First-principles data

According to r²SCAN on HSE06 geometries, substitutional potassium on the gallium site in GaN (charge +1, spin 3/2, about Cs symmetry, nucleus: N with 4 Ga at 1.94 to 1.95 Å, 2.87 Å from the atom with the most spin, mean of 3 alike) (remark: a state with opposed spins is lower; the ground state is unsure) has an e²Qq/h (¹⁴N) of 0.19 MHz and a spin-up minus spin-down electron count in the atom's Voronoi cell of 0.052 electrons.
At the r²SCAN on HSE06 geometries level, the complex formed by substitutional carbon on the boron site and a nitrogen vacancy in h-BN (space group P6₃/mmc) (at the measured lattice, charge +1, spin 1/2, about C2v symmetry, nucleus: N with 1 C at 1.32 Å and 2 B at 1.48 to 1.50 Å, 1.32 Å from the atom with the most spin, mean of 2 alike) shows an e²Qq/h (¹⁴N) of 1.43 MHz and a spin-up minus spin-down electron count in the atom's Voronoi cell of 0.016 electrons.
At the r²SCAN on HSE06 geometries level, the complex formed by substitutional germanium on the aluminum site and a native nitrogen interstitial in AlN (charge -1, spin 1/2, about Cs symmetry, nucleus: N with 1 N at 1.47 Å, 1 Ge at 1.79 Å and 3 Al at 2.02 to 2.18 Å, part of the defect, 1.79 Å from the atom with the most spin) (remark: this charge is never the stable one) shows an e²Qq/h (¹⁴N) of 5.40 MHz and a spin-up minus spin-down electron count in the atom's Voronoi cell of -0.010 electrons.
At the r²SCAN on HSE06 geometries level, the complex formed by substitutional boron on the silicon site and substitutional boron on the silicon site in sinoite (Si₂N₂O) (charge -1, spin 1/2, about C1 symmetry, nucleus: N with 1 B at 1.59 Å and 2 Si at 1.71 to 1.73 Å, 2.64 Å from the atom with the most spin) shows an e²Qq/h (¹⁴N) of -2.38 MHz and a spin-up minus spin-down electron count in the atom's Voronoi cell of 0.041 electrons.